* SrHf(BO3)2 [R-3]: DD-r2SCANH with spin-orbit coupling DD-r2SCANH minimum direct gap minus fundamental gap 0.09 eV
* Ruddlesden-Popper rubidium tetrachlorocadmate: DD-r2SCANH with spin-orbit coupling DD-r2SCANH minimum direct gap minus fundamental gap 0.47 eV
* Pb5O4I2 [C2/m]: DD-r2SCANH with spin-orbit coupling DD-r2SCANH minimum direct gap minus fundamental gap 0.51 eV
* arsenolite (tetraarsenic hexoxide) [Fd-3m]: DD-r2SCANH with spin-orbit coupling DD-r2SCANH minimum direct gap minus fundamental gap 0.06 eV
* monoclinic La(OH)2Cl [P21/m]: DD-r2SCANH with spin-orbit coupling DD-r2SCANH minimum direct gap minus fundamental gap 0.00 eV
* orthorhombic CaAlB3O7 [Cmme]: DD-r2SCANH DD-r2SCANH minimum direct gap minus fundamental gap 0.00 eV
* orthorhombic yttrium oxybromide (YOBr) [Pmmn]: DD-r2SCANH with spin-orbit coupling DD-r2SCANH minimum direct gap minus fundamental gap 0.03 eV
* Cs2BeTiO4 [F-43m]: DD-r2SCANH with spin-orbit coupling DD-r2SCANH minimum direct gap minus fundamental gap 0.26 eV
* TlPb2Cl4F3 [C2/m]: DD-r2SCANH with spin-orbit coupling DD-r2SCANH minimum direct gap minus fundamental gap 0.14 eV
* tetragonal lutetium oxyiodide (LuOI) [P4/nmm]: DD-r2SCANH with spin-orbit coupling DD-r2SCANH minimum direct gap minus fundamental gap 0.27 eV
* tetragonal thorium nitride iodide (ThNI) [P4/nmm]: DD-r2SCANH with spin-orbit coupling DD-r2SCANH minimum direct gap minus fundamental gap 0.00 eV
* cubic Tl3VSe4 [I-43m]: DD-r2SCANH with spin-orbit coupling DD-r2SCANH minimum direct gap minus fundamental gap 0.00 eV
* monoclinic LiAl3B2O8 [P21/c]: DD-r2SCANH DD-r2SCANH minimum direct gap minus fundamental gap 0.00 eV
* orthorhombic bismuth triiodide (BiI3) [Cmcm]: DD-r2SCANH with spin-orbit coupling DD-r2SCANH minimum direct gap minus fundamental gap 0.22 eV
* tetragonal copper iodide: DD-r2SCANH with spin-orbit coupling DD-r2SCANH minimum direct gap minus fundamental gap 0.00 eV
* tetragonal lithium scandate (LiScO2) [I41/amd]: DD-r2SCANH DD-r2SCANH minimum direct gap minus fundamental gap 0.02 eV